Relaxed structures from a DFT study of SiMe3Cl adsorbed on Si(111), with one OH on each top Si atom

They can include metastable forms and reference structures, such as a clean host or a free molecule. Learned potentials proposed many of the starting structures, and made any amorphous part.

A slab (C3ClH27O9Si55), relaxed in r2SCAN+rVV10 with the first 27 atoms held:
95
Lattice="11.531 0 0 -5.7655 9.9862 0 0 0 32" pbc="T T F"
H 1.922 1.11 5
H 5.765 1.11 5
H 9.609 1.11 5
H 0 4.439 5
H 3.844 4.439 5
H 7.687 4.439 5
H -1.922 7.768 5
H 1.922 7.768 5
H 5.765 7.768 5
Si 1.922 1.11 6.495
Si 5.766 1.11 6.495
Si 9.609 1.11 6.495
Si 0 4.438 6.495
Si 3.844 4.438 6.495
Si 7.687 4.438 6.495
Si -1.922 7.767 6.495
Si 1.922 7.767 6.495
Si 5.766 7.767 6.495
Si 0 0 7.28
Si 3.844 0 7.28
Si 7.687 0 7.28
Si -1.922 3.329 7.28
Si 1.922 3.329 7.28
Si 5.766 3.329 7.28
Si -3.844 6.657 7.28
Si 0 6.657 7.28
Si 3.844 6.657 7.28
Si 0.006 0.004 9.631
Si 7.69 0.003 9.63
Si -1.92 3.324 9.628
Si 1.916 3.335 9.632
Si 5.767 3.326 9.626
Si 0.008 6.66 9.631
Si 3.837 6.655 9.629
Si 7.681 6.661 9.622
Si -1.921 9.982 9.625
Si 0.002 2.22 10.434
Si 3.839 2.216 10.392
Si 7.689 2.221 10.422
Si -1.925 5.55 10.381
Si 1.922 5.547 10.444
Si 5.762 5.547 10.403
Si -3.839 8.875 10.421
Si 0.003 8.88 10.417
Si 3.85 8.876 10.404
Si 3.837 2.192 12.734
Si -1.941 5.525 12.719
Si 0.002 2.199 12.798
Si 7.685 2.196 12.781
Si 1.918 5.526 12.814
Si 5.757 5.521 12.752
Si -3.831 8.849 12.78
Si 3.86 8.85 12.752
Si 0.011 8.859 12.773
Si 5.749 1.091 13.543
Si 9.606 1.068 13.547
Si -0.04 4.428 13.542
Si 3.854 4.388 13.546
Si 7.679 4.419 13.535
Si -1.901 7.719 13.533
Si 5.777 7.727 13.54
Si 1.934 1.076 13.555
Si 1.941 7.757 13.551
O 1.966 0.939 15.218
O 9.582 0.902 15.212
O 5.699 1.024 15.211
O 3.922 4.162 15.195
O -0.159 4.393 15.211
O 7.68 4.361 15.205
O -1.854 7.527 15.197
O 5.789 7.579 15.204
O 1.963 7.721 15.218
H 5.573 1.881 15.636
H -0.524 5.199 15.598
H 7.519 5.206 15.639
H 2.255 8.533 15.647
H 9.546 1.728 15.706
H 2.084 1.756 15.716
H -1.729 8.339 15.7
H 5.808 8.406 15.698
H 3.96 4.943 15.768
H 1.736 3.667 16.605
H 0.703 6.586 16.97
C 1.913 3.514 17.67
H 2.839 2.954 17.808
Cl 3.763 6.104 17.858
C 0.594 6.281 18.012
H 1.083 2.928 18.073
H -0.366 5.773 18.141
Si 1.998 5.171 18.508
H 0.578 7.188 18.621
C 2.139 5.006 20.355
H 2.988 4.38 20.634
H 1.233 4.548 20.762
H 2.266 5.981 20.829

A slab (C3ClH27O9Si55), relaxed in r2SCAN+rVV10 with the first 27 atoms held:
95
Lattice="11.531 0 0 -5.7655 9.9862 0 0 0 32" pbc="T T F"
H 1.922 1.11 5
H 5.765 1.11 5
H 9.609 1.11 5
H 0 4.439 5
H 3.844 4.439 5
H 7.687 4.439 5
H -1.922 7.768 5
H 1.922 7.768 5
H 5.765 7.768 5
Si 1.922 1.11 6.495
Si 5.766 1.11 6.495
Si 9.609 1.11 6.495
Si 0 4.438 6.495
Si 3.844 4.438 6.495
Si 7.687 4.438 6.495
Si -1.922 7.767 6.495
Si 1.922 7.767 6.495
Si 5.766 7.767 6.495
Si 0 0 7.28
Si 3.844 0 7.28
Si 7.687 0 7.28
Si -1.922 3.329 7.28
Si 1.922 3.329 7.28
Si 5.766 3.329 7.28
Si -3.844 6.657 7.28
Si 0 6.657 7.28
Si 3.844 6.657 7.28
Si 3.846 0.004 9.63
Si 7.691 0.002 9.63
Si 1.926 3.33 9.63
Si 5.764 3.323 9.63
Si 9.606 3.332 9.63
Si -3.841 6.655 9.625
Si -0.001 6.656 9.629
Si 3.84 6.658 9.626
Si 5.765 9.983 9.625
Si 0 2.218 10.397
Si 3.843 2.219 10.432
Si 7.688 2.219 10.426
Si -1.921 5.549 10.423
Si 1.921 5.548 10.418
Si 5.764 5.546 10.395
Si -3.841 8.874 10.404
Si 0.003 8.877 10.407
Si 3.846 8.874 10.417
Si -0.001 2.196 12.742
Si 5.76 5.518 12.739
Si 3.839 2.193 12.796
Si 7.69 2.197 12.786
Si -1.926 5.525 12.783
Si 1.92 5.523 12.774
Si 0.008 8.849 12.758
Si -3.835 8.851 12.753
Si 3.852 8.851 12.772
Si 1.903 1.073 13.541
Si 5.768 1.069 13.55
Si 9.622 1.082 13.543
Si -0.002 4.399 13.54
Si 3.847 4.415 13.549
Si 7.673 4.415 13.548
Si -1.913 7.744 13.545
Si 1.928 7.737 13.546
Si 5.781 7.723 13.526
O 1.842 0.914 15.201
O 5.77 0.914 15.216
O 9.655 0.955 15.204
O -0.001 4.222 15.2
O 3.87 4.346 15.216
O 7.626 4.34 15.214
O 1.928 7.63 15.214
O 5.819 7.569 15.194
O -1.907 7.668 15.215
H 1.577 1.688 15.714
H 5.792 1.746 15.702
H 9.936 1.728 15.708
H -0.017 5.037 15.714
H 3.855 5.201 15.659
H 7.514 5.189 15.654
H 5.998 8.387 15.67
H -1.765 8.512 15.659
H 1.909 8.474 15.679
H 4.166 9.186 16.871
H -4.07 9.312 16.992
Cl -0.021 1.982 17.855
C 4.198 9.173 17.961
C -4.239 9.189 18.063
H -4.261 8.121 18.296
H 4.166 8.134 18.299
H 3.299 9.677 18.322
Si 11.485 0.026 18.618
H -3.379 9.629 18.574
C 11.424 0.183 20.469
H 0.759 0.728 20.848
H 10.524 0.709 20.792
H 5.654 9.178 20.93

A slab (C3ClH27O9Si55), relaxed in r2SCAN+rVV10 with the first 27 atoms held:
95
Lattice="11.531 0 0 -5.7655 9.9862 0 0 0 32" pbc="T T F"
H 1.922 1.11 5
H 5.765 1.11 5
H 9.609 1.11 5
H 0 4.439 5
H 3.844 4.439 5
H 7.687 4.439 5
H -1.922 7.768 5
H 1.922 7.768 5
H 5.765 7.768 5
Si 1.922 1.11 6.495
Si 5.766 1.11 6.495
Si 9.609 1.11 6.495
Si 0 4.438 6.495
Si 3.844 4.438 6.495
Si 7.687 4.438 6.495
Si -1.922 7.767 6.495
Si 1.922 7.767 6.495
Si 5.766 7.767 6.495
Si 0 0 7.28
Si 3.844 0 7.28
Si 7.687 0 7.28
Si -1.922 3.329 7.28
Si 1.922 3.329 7.28
Si 5.766 3.329 7.28
Si -3.844 6.657 7.28
Si 0 6.657 7.28
Si 3.844 6.657 7.28
Si 0.008 0.005 9.624
Si 7.68 0.003 9.631
Si 1.915 3.335 9.632
Si 5.764 3.333 9.629
Si 9.609 3.324 9.624
Si 0.007 6.665 9.631
Si 3.842 6.653 9.628
Si 7.685 6.658 9.626
Si -1.916 9.984 9.63
Si -0.003 2.22 10.424
Si 3.838 2.22 10.4
Si 7.686 2.223 10.416
Si -1.916 5.546 10.384
Si 1.922 5.551 10.437
Si 5.766 5.551 10.422
Si -3.838 8.876 10.41
Si 0.001 8.877 10.444
Si 3.848 8.879 10.381
Si 3.827 2.195 12.747
Si -1.915 5.522 12.723
Si 3.863 8.855 12.719
Si -0.012 2.195 12.784
Si 7.678 2.204 12.771
Si 1.921 5.531 12.803
Si 5.77 5.526 12.78
Si -3.833 8.85 12.762
Si 0.005 8.857 12.815
Si 1.914 1.074 13.542
Si 5.747 1.104 13.545
Si 9.59 1.063 13.534
Si 3.85 4.397 13.546
Si 7.709 4.422 13.54
Si -1.925 7.712 13.548
Si 5.773 7.747 13.537
Si 1.963 7.761 13.546
Si -0.014 4.412 13.553
O 1.905 0.938 15.206
O 9.539 0.868 15.198
O 5.72 1.076 15.212
O 3.88 4.223 15.211
O -0.062 4.3 15.218
O 7.768 4.362 15.208
O -1.978 7.463 15.196
O 2.078 7.738 15.215
O 5.763 7.682 15.207
H 5.425 1.891 15.635
H 7.927 5.216 15.627
H 2.461 8.54 15.592
H 5.919 8.525 15.646
H 9.424 1.681 15.702
H 1.927 1.767 15.696
H 3.941 5.047 15.707
H -0.21 5.125 15.695
H -2.018 8.236 15.779
H 0.242 7.056 16.7
H 6.962 0.006 16.98
C 0.046 6.95 17.768
Cl -1.92 9.462 17.784
H -0.849 6.344 17.918
C 1.241 9.775 18.049
H 0.898 6.428 18.215
H 2.21 9.326 18.283
Si -0.141 8.633 18.532
H 6.937 0.739 18.581
C -0.355 8.537 20.377
H -1.189 7.887 20.645
H 0.55 8.138 20.843
H -0.545 9.524 20.801

A slab (C3ClH27O9Si55), relaxed in r2SCAN+rVV10 with the first 27 atoms held:
95
Lattice="11.531 0 0 -5.7655 9.9862 0 0 0 32" pbc="T T F"
H 1.922 1.11 5
H 5.765 1.11 5
H 9.609 1.11 5
H 0 4.439 5
H 3.844 4.439 5
H 7.687 4.439 5
H -1.922 7.768 5
H 1.922 7.768 5
H 5.765 7.768 5
Si 1.922 1.11 6.495
Si 5.766 1.11 6.495
Si 9.609 1.11 6.495
Si 0 4.438 6.495
Si 3.844 4.438 6.495
Si 7.687 4.438 6.495
Si -1.922 7.767 6.495
Si 1.922 7.767 6.495
Si 5.766 7.767 6.495
Si 0 0 7.28
Si 3.844 0 7.28
Si 7.687 0 7.28
Si -1.922 3.329 7.28
Si 1.922 3.329 7.28
Si 5.766 3.329 7.28
Si -3.844 6.657 7.28
Si 0 6.657 7.28
Si 3.844 6.657 7.28
Si 3.838 0.004 9.621
Si 7.697 0.011 9.628
Si 1.928 3.333 9.631
Si 5.767 3.323 9.63
Si 9.599 3.33 9.634
Si 0.006 6.64 9.622
Si -3.84 6.662 9.629
Si 3.836 6.664 9.632
Si 5.764 9.983 9.628
Si 0.004 8.868 10.345
Si 0 2.221 10.39
Si 3.847 2.217 10.424
Si -1.92 5.549 10.421
Si 1.927 5.545 10.443
Si 5.762 5.548 10.388
Si -3.843 8.88 10.42
Si 3.844 8.882 10.432
Si 7.682 2.222 10.453
Si 0.001 2.193 12.732
Si 5.757 5.53 12.728
Si 0.006 8.828 12.665
Si 3.85 2.19 12.783
Si 7.675 2.205 12.83
Si -1.921 5.53 12.779
Si 1.932 5.518 12.813
Si -3.834 8.857 12.777
Si 3.838 8.863 12.796
Si 5.755 1.01 13.523
Si 1.914 1.089 13.542
Si -0.006 4.39 13.543
Si 1.899 7.75 13.541
Si 5.772 7.733 13.525
Si -1.892 7.753 13.53
Si 9.624 1.1 13.56
Si 3.872 4.402 13.569
Si 7.669 4.449 13.554
O 5.71 0.65 15.162
O 1.878 1.023 15.212
O 9.69 1.059 15.23
O -0.038 4.199 15.209
O 3.938 4.27 15.23
O 7.632 4.477 15.224
O 5.801 7.53 15.182
O -1.797 7.735 15.194
O 1.796 7.729 15.205
H 1.812 1.882 15.645
H 9.965 1.889 15.635
H 7.283 5.291 15.614
H -1.552 8.586 15.578
H 1.553 8.576 15.597
H -0.04 5.021 15.712
H 4.228 5.045 15.728
H 5.85 8.331 15.715
H 5.693 1.393 15.778
H 6.641 2.858 16.62
H 5.081 2.591 17.447
C 6.164 2.653 17.583
H 8.814 4.476 17.691
Cl 5.742 5.771 17.865
H 6.534 1.703 17.977
Si 6.615 4.065 18.701
C 8.451 4.34 18.712
H 8.963 3.475 19.144
H -2.807 5.222 19.293
H 4.827 3.757 20.377
C 5.911 3.874 20.41
H 6.333 2.993 20.9
H 6.138 4.745 21.028
